{"formula": "amorphous phase of In2O3", "case": "one H2O molecule, most favorable site in one cell, center to nearest glass atom 1.82 Å before insertion, shortest contact after insertion 1.30 Å for H–O", "xc": "rev-vdW-DF2 on r²SCAN+rVV10 geometries", "remark": "not checked against measurements; a learned potential made the glass; for the intact gas, which may also react with the glass; a lower site may be missing", "solution energy (from the free gas, negative if bound) [eV]": 0.43}
{"formula": "Zn/Mo co-doped zinc-blende GaN (37.5% Zn and 12.5% Mo, as fractions of cation sites)", "case": "σ = 0, single SQS configuration, Ga24Zn18Mo6N48", "xc": "r²SCAN+rVV10", "mean Bader charge of Ga [e]": 1.65, "mean Bader charge of Zn [e]": 1.11, "mean Bader charge of Mo [e]": 2.21, "mean Bader charge of N [e]": -1.52}
{"formula": "vertical stack of monolayer HfSe2 (top) and polar monolayer CuBiP2Se6 (bottom)", "case": "√3×√3 supercell stacked on 1×1 with a 30° rotation, lattice mismatch taken up by the polar layer, whose dipole points away from the HfSe2 on its side without Cu", "xc": "r²SCAN+rVV10", "remark": "not checked against measurements", "interlayer binding energy [meV/Å²]": 16.71, "interlayer spacing between the facing atomic planes [Å]": 3.210, "electrostatic potential step (vacuum above minus below) [V]": -0.368, "electron transfer from the polar layer to HfSe2 [×10¹² cm⁻²]": 1.72}
{"formula": "reaction MoO2Br2* → MoO2Br* + Br* on Si-terminated tetragonal MoSi2(112) precovered with 6.5 CH3 per nm²", "case": "surface cell area 1.24 nm²", "xc": "rev-vdW-DF2", "remark": "this method missed its lab check on clean surfaces' barriers; the surface itself rearranges; the layer rearranges into a higher form than its reference, and a lower one may exist; it may split as it lands; the layer has a lower arrangement that the search missed; the saddle has no imaginary mode on a rigid slab; may include a further rebuilding of the surface", "activation barrier from the adsorbed reactant [eV]": 0.44}
{"formula": "shorted thin-film capacitor of wurtzite-structured Al0.67Sc0.33N(0001) with Ti-terminated TiN(111) as top and bottom electrodes", "case": "8 cation planes thick, ordered alloy with zigzag chains of the rarer cation, rock-salt TiN strained to fit the film, abrupt single-domain model, polarized from bottom to top, with one N vacancy in the outermost layer at the bottom interface, one per 55 Å², neutral cell", "xc": "r²SCAN+rVV10", "remark": "not checked against measurements; the electrode is strained by up to 5.6%", "distance from the emptied site to the nearest Ti (after relaxation) [Å]": 2.22, "distance from the emptied site to the nearest Sc (after relaxation) [Å]": 2.03, "distance from the emptied site to the nearest N (after relaxation) [Å]": 2.82, "distance from the emptied site to the nearest Al (after relaxation) [Å]": 1.75}
{"formula": "elementary step CCC* → C2* + C* on CoAl(110) with mixed Al/Co termination", "xc": "optB88-vdW//rev-vdW-DF2", "remark": "not checked against measurements; the program warned about an electronic state", "reaction energy (each species adsorbed separately) [eV]": -0.14}
{"formula": "CH3CH(CH3)OH* → CH3C(CH3)OH* + H* on Mo(110) already carrying 1.7 × 10¹⁴ C6H6/cm²", "case": "surface cell area 1.75 nm²", "xc": "r²SCAN+rVV10//rev-vdW-DF2", "remark": "the same calculation in rev-vdW-DF2 missed its lab check on clean surfaces' barriers; any barrier to entering the layer is left out", "energy of the transition state relative to the gas-phase reactant [eV]": 0.03}
{"formula": "aqueous conversion of [Sc(C4H3O6)(H2O)4] (distorted capped trigonal prismatic, singlet, ligand bound by 1 alcohol O and 2 carboxyl O, protonated at alcohol O) to [Sc(C4H4O6)(OH)(H2O)3] (octahedral, singlet, ligand bound by 2 carboxyl O, protonated at alcohol O ×2)", "case": "balanced by liquid water; ligand, in any protonation state: L-tartrate", "xc": "ωB97M-V/SMD//B3LYP-D4 with no outer waters", "remark": "not checked against measurements", "standard Gibbs energy change at 25 °C [kJ/mol]": 17.4}
{"formula": "amorphous ternary oxide containing indium and zinc in a mole ratio of 5 to 1", "case": "In atom (neighbours O at 2.07, 2.13, 2.18 and 2.19 Å; H at 1.86 Å; nearest metal In at 3.18 Å; 1.86 Å from the defect) at an O vacancy holding two H (charge +2; as one H on metal and a hydroxyl; the missing O was bonded to 3 In; nearest metals In at 2.0 Å, In at 2.1 Å, In at 2.3 Å, Zn at 3.4 Å and In at 3.6 Å)", "xc": "r2SCAN meta-GGA", "remark": "such values missed their lab check, which had only other elements; a learned potential made the glass", "quadrupole coupling C_Q of ¹¹⁵In [MHz]": 131, "field-gradient asymmetry η": 0.50}
{"formula": "antiferroelectric orthorhombic (Pbca) HfO2 doped with carbon at 3.12% of the anion sites and compensated by vacancies at 3.12% of the oxygen sites", "case": "no external stress, supercell composition Hf32C2O60", "xc": "r²SCAN+rVV10", "remark": "not checked against measurements", "energy relative to the polar Pca21 phase [meV per formula unit]": -41.9}
{"formula": "the reaction TiCpCl3* → TiCl3* + (Cp)* on Al-terminated Al3Ti(110) precovered with 17.1 H per nm²", "case": "1.4 nm² cell", "xc": "harmonic transition-state theory on RPBE//rev-vdW-DF2", "remark": "the layer rearranges into a higher form than its reference, and a lower one may exist; the search may have missed a lower arrangement of the layer; the path may rise further; any barrier to entering the layer is left out; only an estimate, as no saddle converged; may be too fast, as any rise to the separated fragments isn't counted", "log10 of the reaction probability per collision from the gas (300 °C, if the layer doesn't block it)": -21.3}
{"formula": "the aqueous equilibrium [Ti(NH3)(H2O)5]³⁺ ⇌ [Ti(NH3)(OH)(H2O)4]²⁺ + H⁺", "xc": "PBE0-D3(BJ)/SMD//B3LYP-D4 with 12 explicit outer waters", "remark": "the same calculation in ωB97M-V/SMD missed its lab check; the method's mean absolute error on like measurements is 2.2 log units", "pKa at 25 °C": -0.8}
{"formula": "HNMe2 + clean RuO2(110) adsorption system", "case": "molecular adsorbate, areal density 0.85 nm⁻²", "xc": "vdW-DF2", "remark": "the same calculation in r2SCAN+rVV10 missed its lab check", "adsorption energy (negative if bound) [eV]": -1.95}
{"formula": "α-cristobalite SiO2(101) with a single-silanol density of 4.9 nm⁻²", "case": "band of the O-H stretch of weakly hydrogen-bonded OH bonded to Si (the lower in wavenumber of 2 such; one mode per cell) at the reacting site before the step O-HfI3* + H2S → O-HfI2(SH)* + HI (earlier: HfI4 binds at O-H and loses I as HI), cell area 1.6 nm²", "xc": "rev-vdW-DF2", "remark": "not checked against measurements", "infrared intensity (per cell, field normal to the surface) [km/mol]": 130}
{"formula": "zinc-blende GaP", "sg": "F-43m", "case": "Te on P's site next to a vacancy of P, charge 0", "xc": "r2SCAN meta-GGA", "remark": "such values missed their lab check, which had only other elements; one k-point can split like atoms by about 0.3 eV", "initial-state Ga 2p binding-energy shift from the perfect crystal (one atom 1.8 Å from the defect's centre) [eV]": 0.52, "initial-state Ga 2p binding-energy shift from the perfect crystal (mean over 2 atoms 2.7 Å from the defect's centre) [eV]": 0.40, "initial-state Ga 2p binding-energy shift from the perfect crystal (mean over 2 atoms 3.3 Å from the defect's centre) [eV]": 0.19, "initial-state P 2p binding-energy shift from the perfect crystal (mean over 2 atoms 3.3 Å from the defect's centre) [eV]": -0.07, "initial-state P 2p binding-energy shift from the perfect crystal (one atom 3.4 Å from the defect's centre) [eV]": -0.08, "initial-state Ga 2p binding-energy shift from the perfect crystal (one atom 3.7 Å from the defect's centre) [eV]": 0.21}
{"formula": "amorphous In-Zn oxide (In:Zn = 2:1)", "case": "O atom (bonded to 3 In; 3.57 Å from the defect) at an O vacancy holding one H (charge +1; as H on metal; the missing O was bonded to 3 In and 1 Zn; nearest metals In at 2.0 Å, Zn at 2.2 Å, In at 2.2 Å, In at 2.7 Å and Zn at 3.3 Å)", "xc": "r2SCAN meta-GGA", "remark": "not checked against measurements; a learned potential made the glass; without the cell's charged background, about 0.2 eV higher per unit of positive charge; with the core hole its sign may differ", "initial-state O 1s binding-energy shift (relative to its element's mean in the defect-free film) [eV]": -0.23, "initial-state O 1s binding-energy shift (relative to the same atom without the defect) [eV]": -0.05}
{"formula": "amorphous ternary oxide containing gallium and zinc in a mole ratio of 1 to 1", "case": "Ga atom (bonded to 4 O; 3.07 Å from the defect) at an O vacancy holding two H (charge 0; as two H on metals; the missing O was bonded to 2 Ga and 1 Zn; nearest metals Ga at 1.8 Å, Zn at 2.0 Å, Zn at 3.0 Å, Zn at 3.1 Å and Ga at 3.2 Å)", "xc": "HSE06 on r²SCAN geometries", "remark": "such values missed their lab check; a learned potential made the glass; includes a lasting rearrangement of the glass", "quadrupole coupling C_Q of ⁷¹Ga [MHz]": 18.7}
{"formula": "rhenium", "sg": "P63/mmc", "case": "freestanding NW (wire axis ∥ [0001], D = 0.74 nm), 13 atoms per period", "xc": "RPBE on rescaled r²SCAN geometries", "density of states at the Fermi level [states/(eV atom)]": 0.876}
{"formula": "splitting of chemisorbed Ni(CH2CHCH2) into adsorbed Ni(CH2CHCH) and a hydrogen adatom on Al-terminated NiAl(100)", "xc": "harmonic transition-state theory on RPBE//rev-vdW-DF2", "log10 of the forward rate constant in s⁻¹ (200 °C)": 4.8, "log10 of the forward rate constant in s⁻¹ (300 °C)": 6.2, "log10 of the forward rate constant in s⁻¹ (400 °C)": 7.3, "log10 of the backward rate constant in s⁻¹ (300 °C, per site at unit coverages)": 5.0}
{"formula": "wurtzite gallium nitride", "sg": "P63mc", "case": "complex of substitutional manganese on the gallium site and a nitrogen interstitial (Mn_Ga–N_i), charge -1, spin 2, about Cs symmetry, nucleus: Ga with 4 N at 1.89 to 1.96 Å, 3.21 Å from the atom with the most spin, mean of 2 alike", "xc": "HSE06 hybrid DFT", "quadrupole coupling eQVzz/h of ⁶⁹Ga [MHz]": -14.3, "field-gradient asymmetry η": 0.18, "net spin on the atom (in its Voronoi cell) [electrons]": 0.007, "net s spin on the atom (in its PAW sphere) [electrons]": 0.002, "net p spin on the atom (in its PAW sphere) [electrons]": 0.002, "net d spin on the atom (in its PAW sphere) [electrons]": 0.002}
{"formula": "monoclinic hafnium oxide", "sg": "P21/c", "case": "complex of substitutional nitrogen on the oxygen site and substitutional titanium on the hafnium site (NO–TiHf), charge +2, spin 1/2, on the O site with 3 Hf at a mean 2.08 Å, about C1 symmetry, nucleus: Ti with 6 O at 1.92 to 2.26 Å and 1 N at 2.01 Å, part of the defect, 2.01 Å from the atom with the most spin", "xc": "HSE06 hybrid DFT", "net spin on the atom (in its Voronoi cell) [electrons]": -0.036, "net s spin on the atom (in its PAW sphere) [electrons]": -0.001, "net p spin on the atom (in its PAW sphere) [electrons]": -0.002, "net d spin on the atom (in its PAW sphere) [electrons]": -0.038}
{"formula": "solid B3S3Br3 (SMILES BrB1SB(Br)SB(Br)S1)", "case": "molecular crystal in the P21/c structure, primitive cell of 4 formula units", "xc": "r²SCAN+rVV10//rev-vdW-DF2", "remark": "the same calculation in rev-vdW-DF2 missed its lab check on differences between like compounds", "static sublimation energy (no vibrations) [kJ/mol]": 89.1, "sublimation enthalpy at 298 K [kJ/mol]": 84.5}
{"formula": "hydrogenated amorphous silicon, with 10% H (modelled as H12Si108)", "case": "reaction Si-Si + H2S → Si-SH + H-Si of one molecule with one Si-Si bond, at the bond with the lowest transition state found", "xc": "rev-vdW-DF2 on r²SCAN+rVV10 geometries", "remark": "barely checked against measurements; a learned potential made the glass; probably about 0.2 eV too low, to judge by coupled cluster on molecules", "activation barrier (from the molecule's lowest state beside the bond) [eV]": 0.65}
{"formula": "hydroxylated wurtzite ZnO(0001), with 5.6 bridging OH per nm²", "case": "C atom (in CHO2; bonded to H and 2 O) of the adsorbed product of the step OH* + HCOOH → O2CH* + H2O, coverage 0.92 per nm²", "xc": "r²SCAN on r²SCAN+rVV10 geometries", "remark": "the slab has an unscreened polarization field; the product may have lower forms; less sure, as electrons probably drifted into a level that the hole pulls down", "Bader charge of C (with the core hole, counting its charge) [e]": 0.45, "adsorbate's gain of Bader electrons with the core hole (which overstates the charge transfer)": 0.47}